Calculated properties

r2SCAN predicts that vacancy-assisted K migration in Al3Ru2 (I4/mmm) (occupying the Ru lattice site, associated with a missing Ru atom) has a m_K, lowest-energy state of 0 Bohr magnetons, a ground-state relaxation volume of 13.6 Å^3 and a shortest K-Al distance in the lowest-energy state of 2.61 angstrom.